polar orthorhombic (Pca21) ZrO2 with Ga on 6.25% of the cation sites and compensating vacancies on 1.56% of the O sites ((001) film at 0% biaxial strain, one quasi-random Zr30Ga2O63 cell, uniform polarization reversal through the tetragonal structure) was studied in HSE06 on r²SCAN+rVV10 geometries (remark: not checked against measurements; the reversed state isn't stable), where its activation energy to reach the tetragonal phase equals 10.4 meV per formula unit.